We ran r2SCAN+U shifted to the HSE06 gap on BiFe2SnO6 [P1] and found that its computed absorption edge offset above E_g is 1.48 eV, its photon energy hν at the 10 per micron onset of direct absorption is 3.32 eV, its α at 589 nm (direct transitions only) is 0.00 per μm and its ideal solar cell efficiency for a 0.5 μm thick absorber with direct absorption only is 3.0 %. We ran r2SCAN+U+rVV10 shifted to the HSE06 gap on MnIn5Br8 [R3m] and found that its computed absorption edge offset above E_g is 0.67 eV, its photon energy hν at the 10 per micron onset of direct absorption is 1.36 eV, its α at 589 nm (direct transitions only) is 3.4 per μm and its ideal solar cell efficiency for a 0.5 μm thick absorber with direct absorption only is 9.8 %. When Ge2TeI2 [R-3m] is calculated with r2SCAN+rVV10 shifted to the HSE06 gap, the computed absorption edge offset above E_g is 0.01 eV, the photon energy hν at the 10 per micron onset of direct absorption is 1.85 eV, the α at 589 nm (direct transitions only) is 13 per μm and the ideal solar cell efficiency for a 0.5 μm thick absorber with direct absorption only is 29.6 %. We ran r2SCAN+rVV10 shifted to the HSE06 gap on RbAgSn2Br6 [R3] and found that its computed absorption edge offset above E_g is 0.13 eV, its photon energy hν at the 10 per micron onset of direct absorption is 3.07 eV, its α at 589 nm (direct transitions only) is 0.00 per μm and its ideal solar cell efficiency for a 0.5 μm thick absorber with direct absorption only is 8.7 %. When Tl2Pb2US6 [C2/m] is calculated with r2SCAN+rVV10 shifted to the HSE06 gap, the computed absorption edge offset above E_g is 0.44 eV, the photon energy hν at the 10 per micron onset of direct absorption is 2.76 eV, the α at 589 nm (direct transitions only) is 0.00 per μm and the ideal solar cell efficiency for a 0.5 μm thick absorber with direct absorption only is 11.1 %. When C12H14N2O2 [P-1] is calculated with r2SCAN+rVV10 shifted to the HSE06 gap, the computed absorption edge offset above E_g is 0.05 eV, the photon energy hν at the 10 per micron onset of direct absorption is 3.08 eV, the α at 589 nm (direct transitions only) is 0.00 per μm and the ideal solar cell efficiency for a 0.5 μm thick absorber with direct absorption only is 5.1 %. When 6R-PbI2 [R-3m] is calculated with r2SCAN shifted to the HSE06 gap with spin–orbit coupling, the computed absorption edge offset above E_g is 0.05 eV, the photon energy hν at the 10 per micron onset of direct absorption is 2.69 eV, the α at 589 nm (direct transitions only) is 0.79 per μm and the ideal solar cell efficiency for a 0.5 μm thick absorber with direct absorption only is 19.4 %. When NiFeTa4O12 [Cmmm] is calculated with r2SCAN+U shifted to the HSE06 gap, the computed absorption edge offset above E_g is 0.40 eV, the photon energy hν at the 10 per micron onset of direct absorption is 4.27 eV, the α at 589 nm (direct transitions only) is 0.00 per μm and the ideal solar cell efficiency for a 0.5 μm thick absorber with direct absorption only is 4.3 %. When La3MgAlTe7 [P6_3] is calculated with r2SCAN+rVV10 shifted to the HSE06 gap, the computed absorption edge offset above E_g is 0.35 eV, the photon energy hν at the 10 per micron onset of direct absorption is 2.64 eV, the α at 589 nm (direct transitions only) is 0.00 per μm and the ideal solar cell efficiency for a 0.5 μm thick absorber with direct absorption only is 12.3 %. When CsCrGe2Br8 [P-3] is calculated with r2SCAN+U+rVV10 shifted to the HSE06 gap, the computed absorption edge offset above E_g is 0.26 eV, the photon energy hν at the 10 per micron onset of direct absorption is 3.46 eV, the α at 589 nm (direct transitions only) is 0.00 per μm and the ideal solar cell efficiency for a 0.5 μm thick absorber with direct absorption only is 9.0 %. When Ba2Cd2O2TeSe [P3m1] is calculated with r2SCAN+rVV10 shifted to the HSE06 gap, the computed absorption edge offset above E_g is 0.98 eV, the photon energy hν at the 10 per micron onset of direct absorption is 3.11 eV, the α at 589 nm (direct transitions only) is 0.32 per μm and the ideal solar cell efficiency for a 0.5 μm thick absorber with direct absorption only is 10.9 %. When Cs3Er3US8 [R-3m] is calculated with r2SCAN+rVV10 shifted to the HSE06 gap (remark: 4f levels left out), the computed absorption edge offset above E_g is 0.01 eV, the photon energy hν at the 10 per micron onset of direct absorption is 4.67 eV, the α at 589 nm (direct transitions only) is 0.00 per μm and the ideal solar cell efficiency for a 0.5 μm thick absorber with direct absorption only is 5.5 %. We ran r2SCAN shifted to the HSE06 gap on LiAcZr2N4 [Cmcm] and found that its computed absorption edge offset above E_g is 0.66 eV, its photon energy hν at the 10 per micron onset of direct absorption is 2.41 eV, its α at 589 nm (direct transitions only) is 6.7 per μm and its ideal solar cell efficiency for a 0.5 μm thick absorber with direct absorption only is 14.9 %. When C24H24O2S6 [P-1] is calculated with r2SCAN+rVV10 shifted to the HSE06 gap, the computed absorption edge offset above E_g is 0.02 eV, the photon energy hν at the 10 per micron onset of direct absorption is 0.84 eV and the ideal solar cell efficiency for a 0.5 μm thick absorber with direct absorption only is 22.3 %. We ran r2SCAN+rVV10 shifted to the HSE06 gap on Rb2PtTeSe [Imm2] and found that its computed absorption edge offset above E_g is 0.69 eV, its photon energy hν at the 10 per micron onset of direct absorption is 2.85 eV, its α at 589 nm (direct transitions only) is 0.00 per μm and its ideal solar cell efficiency for a 0.5 μm thick absorber with direct absorption only is 7.7 %. When RbBePuSe3 [P2_1/m] is calculated with r2SCAN+rVV10 shifted to the HSE06 gap, the computed absorption edge offset above E_g is 0.01 eV, the photon energy hν at the 10 per micron onset of direct absorption is 2.31 eV, the α at 589 nm (direct transitions only) is 0.00 per μm and the ideal solar cell efficiency for a 0.5 μm thick absorber with direct absorption only is 19.0 %.